Computed values

Task: estimate the ωB97M-V/SMD//B3LYP-D4 result for the aqueous cleavage of the Ge-Si bond of Ge(OSiH3)(SiH3)2-SiH3 (a cluster model of SiGe under its native oxide) by OH⁻ (3 further explicit waters, etchant at 1 mol/L, associative path) (remark: this method missed its lab check; rough, as its top isn't a saddle; ωB97M-V's barriers for Ge and SiGe are far above those from measured etch rates).
Answer: Gibbs free energy barrier at 25 °C (largest rise from the reactants or any preceding minimum) 94.1 kJ/mol, lg(k/s⁻¹) per bond from Eyring theory at 25 °C and c(etchant) = 1 mol/L -3.7 and per-bond log_10(k_TST/L mol⁻¹ s⁻¹) at 25 °C in the dilute limit -3.7

Q: What does ωB97X-D3(BJ) give for gaseous IrI(CO)3?
A: The μ_tot is 2.47 D.

Q: What does HSE06-D3(BJ)//r²SCAN+rVV10 with a ωB97M-V cluster correction give for the reaction H(g) + SiH3* → SiH2* + H2(g) (abstraction by a radical) at a surface C atom on otherwise hydrogen-terminated 4H-SiC(000-1) surface (one C neighbour carrying H, 0.98 nm² slab cell) (remark: r2SCAN+rVV10 missed its lab check on barriers; the saddle may be that of another motion)?
A: The energy barrier relative to the adsorbed reactants is 0.03 eV, the TS energy relative to isolated reactants is 0.01 eV, the reverse activation energy relative to the adsorbed products is 0.60 eV and the effective barrier with desorption included (largest climb from any state to a later one along the reaction path) is 0.05 eV.

Task: estimate the RPBE//rev-vdW-DF2 result for Co(C2H4)(ads) → Co(ads) + C2H4(ads) on Co(0001) (remark: this method puts whole depositions too far uphill).
Answer: reaction energy for separately adsorbed reactants and products 0.51 eV

Task: estimate the rev-vdW-DF2 result for SiI2CH3* → CH3* + SiI2* on the Si-terminated (10-11) surface of hexagonal MoSi2 (remark: this method missed its lab check; the surface itself rearranges).
Answer: barrier height from the adsorbed reactant to the transition state 1.77 eV

Q: What does r²SCAN + spin-orbit coupling give for RhNbSi (No. 62) (relaxed using the r2SCAN functional, b the shortest axis and c the longest)?
A: The mean Fermi velocity v_F is 3.06 ×10⁵ m/s.

Task: estimate the r²SCAN on r²SCAN+rVV10 geometries result for a C atom (in C2F3O2; bonded to 3 F and C) of reacted CF3COOH (split into C2F3O2 (on Ti) and H (on N)) on clean TiN(100) (areal coverage of 0.86 per square nanometer) (remark: other products may be lower).
Answer: C Bader charge (ground state) 1.86 e

Task: estimate the PBE0-D3(BJ)/SMD//B3LYP-D4 result for Si–N bond cleavage by aqueous NH2O⁻ in the silicon nitride cluster model Si(NH2)2(OH)-NHSiH3 (3 extra explicit H2O, [etchant] = 1 M, associative pathway) (remark: this method missed its lab check).
Answer: ΔG of the reactant complex vs. separated reactants (25 °C) -13.1 kJ/mol, ΔG_TS1 relative to the sum of the isolated reactants (Si–O bond making, T = 25 °C) 38.2 kJ/mol, relative Gibbs energy of intermediate 1 (adduct, 25 °C, separated reactants = 0) 13.9 kJ/mol, Gibbs free energy of the second transition state (H transfer) relative to the separated reactants at 25 °C 47.2 kJ/mol, ΔG(separated reactants → adduct Int2) at 25 °C 51.8 kJ/mol and ΔG_PC relative to isolated reactants (T = 25 °C) -20.7 kJ/mol

Q: What does binary-encounter-Bethe (BEB) theory on Hartree-Fock orbitals with an ωB97M-V threshold give for gaseous TaF2Cl2 (name: dichlorodifluorotantalum) (remark: not checked against measurements; Hartree-Fock's electronic state may differ from DFT's)?
A: The σ_ion (total, electron impact, 70 eV) is 11.1 Å², the σ_ion (total, electron impact, 100 eV) is 11.1 Å², the σ_ion (total, electron impact, 200 eV) is 9.26 Å², the σ_ion (total, electron impact, 500 eV) is 5.68 Å² and the σ_ion (total, electron impact, 1000 eV) is 3.51 Å².

Task: estimate the r²SCAN+rVV10 result for the reaction SiH3Cl → SiH3* + Cl* on clean Si(100)-p(2×2) with buckled dimers (1.18 nm² surface unit cell) (remark: this method missed its lab check on barriers; a lower path may exist).
Answer: activation energy from the adsorbed state 0.16 eV and E_TS relative to the separated reactants -0.32 eV

Q: What does rev-vdW-DF2 give for a parallel bilayer of PtS2 on HfS2 sliding from AbC AbC to AbC BcA stacking (sites lettered from the bottom, anions in capitals, strained to a common lattice) (remark: not checked against measurements)?
A: The lattice constant is 3.580 angstrom, the change in electrostatic potential difference across the slab (vacuum above minus vacuum below) is 86.6 mV and the switchable 2D polarization (half the absolute change in out-of-plane dipole moment per unit area) is 0.383 pC/m.

Q: What does r²SCAN+rVV10//rev-vdW-DF2 give for the reaction SiIN(C(CH3)(NCH(CH3)2))(CH(CH3)2)* → iPr-amd* + SiI* on Ni-terminated δ-Ni2Si(100) (axes b < a < c) (iPr-amd: N,N'-diisopropylacetamidinate) (remark: not checked against measurements; a bond is so stretched that an adsorbate may be little more than its pieces)?
A: The reaction energy for separately adsorbed reactants and products is 0.01 eV.

Q: What does B2GP-PLYP-D3(BJ)//ωB97X-D3(BJ) give for the reaction ZrH3Cl(g) + e⁻ → ZrH2Cl⁻(g) + H(g) (remark: not checked against measurements; a ground state's spin is unsure)?
A: The 0 K thermochemical limit for the reaction is 1.99 eV.

Q: What does r2SCAN meta-GGA give for wurtzite GaN with Mg on 8.33% of the cation sites and Hf on 8.33% of the cation sites (stress-free, one quasi-random Ga40Mg4Hf4N48 cell, single domain) (remark: not checked against measurements)?
A: The elastic stiffness constant C11 is 321 GPa, the elastic stiffness constant C12 is 131 GPa, the elastic stiffness constant C13 is 103 GPa, the elastic stiffness constant C33 is 320 GPa and the elastic stiffness constant C44 is 87 GPa.

Task: estimate the CCSD(T)//ωB97X-D3(BJ) result for the gas-phase ion-pair formation e⁻ + CFCl2I → CFCl2⁺ + I⁻ + e⁻ (remark: not checked against measurements).
Answer: 0 K thermochemical limit for the reaction 7.12 eV

Task: estimate the rev-vdW-DF2 result for an adlayer of CH2CHCH2 on Co/Si-terminated CoSi(100) (1.17 nm² cell) (remark: a forced packing, past saturation).
Answer: electron work function at a surface coverage of 7.7 nm⁻² 4.35 eV and mean Bader charge per adsorbate at 7.7 per nm² -0.45 e

Q: What does r²SCAN+rVV10 on rescaled rev-vdW-DF2 geometries give for one antimony atom incorporated on the nickel sublattice of NiSi at 0.3 Å below the Ni/Si-terminated (111) face (lattice constants ordered b < a < c, antimony displaced from the site upon relaxation) (remark: the same calculation in rev-vdW-DF2 missed its lab check on pure metals; reference state: metastable, as a structure with a displaced host atom lies over 1 eV lower)?
A: The E_seg (vs. equivalent site 4.0 Å deep, negative when this site is preferred) is -4.11 eV.

Q: What does scalar-relativistic ωB97M-V give for an isolated neutral Li–O atom pair (lowest-lying state found, measured from the free-atom dissociation limit) (remark: not checked against measurements)?
A: The E_int at R = 0.05 Å is 5099.2 eV, the E_int at R = 0.07 Å is 3284.5 eV, the E_int at R = 0.1 Å is 1996.7 eV, the E_int at R = 0.125 Å is 1427.9 eV, the E_int at R = 0.15 Å is 1063.3 eV and the E_int at R = 0.2 Å is 631.8 eV.

Task: estimate the rev-vdW-DF2 result for dissociation of adsorbed AlHBr into AlH* and Br* on Al-terminated Al3Ta(110) (remark: this method missed its lab check).
Answer: barrier height from the adsorbed reactant to the transition state 0.46 eV

Task: estimate the ωB97M-V/SMD//B3LYP-D4 result for the second transition state in the aqueous cleavage of the Si-Si bond of SiF-Si under the dimer of a nine-atom cage cut from Si(100) and capped with H (a cluster model of silicon) by HF (3 further explicit waters, etchant at 1 mol/L, associative path; at this point: Si-Si breaks and H transfer).
Answer: Wiberg bond index of the Si–Si bond to the leaving group 0.14, IAO atomic charge at the Si centre 1.13 e and IAO-derived partial atomic charge on the Si being displaced -0.31 e

Task: estimate the r²SCAN+rVV10 result for an unsupported 6-cation-layer slab model of the brookite TiO2 (100) surface (indexed with a = 9.2 Å, b = 5.4 Å, c = 5.1 Å, coverage of 3 HF per 28 Å² on each surface) (remark: not checked against measurements; some molecules are loosely bound and turn easily; sensitive to the arrangement of H; the k-mesh can miss a band edge).
Answer: ionisation energy (mean of both faces) 8.07 eV, average electron affinity (EA) of the top and bottom surfaces 5.14 eV and theoretical band gap E_g (counting any surface states) 2.91 eV

Q: What does optB88-vdW//rev-vdW-DF2 give for the reaction Al(C2H5)2(EtCp)* → Al(C2H5)2* + (EtCp)* on Al/Co-terminated CoAl(110) (remark: this method puts whole depositions too far uphill)?
A: The reaction energy for separately adsorbed reactants and products is 0.08 eV.

Task: estimate the r2SCAN meta-GGA result for an In atom (neighbours O at 2.09, 2.10, 2.12, 2.20 and 2.33 Å; nearest metal Zn at 2.90 Å; 4.74 Å from the defect) at an O vacancy (charge +1; the missing O was bonded to 2 Ga and 1 Zn; nearest metals Ga at 1.6 Å, Zn at 1.9 Å, Ga at 2.5 Å, Ga at 3.0 Å and In at 3.5 Å) in amorphous In-Ga-Zn-O (In:Ga:Zn = 1:3:2) (remark: a learned potential made the glass; it may ionize in a larger cell; this form is never the stable one in HSE06).
Answer: integrated s spin density within the atom's PAW sphere 0.012 electrons, p-electron spin moment of the atom within its PAW sphere 0.004 electrons and on-site d spin population (PAW sphere) 0.001 electrons

Task: estimate the DFT (PBEsol) result for Zr(ads) on the CuAl2-type Zr2Si(211) surface (Si/Zr termination) (without reconstruction, thermodynamically most stable termination) (remark: the same calculation in r2SCAN missed its lab check on pure metals' adatoms; uses lower magnetic states in which it wasn't relaxed; this ideal face wouldn't be stable in equilibrium).
Answer: migration energy barrier in the [-111] direction 1.29 eV and sum of formation and migration energies for diffusion along [-111], stoichiometric composition at 300 °C 2.28 eV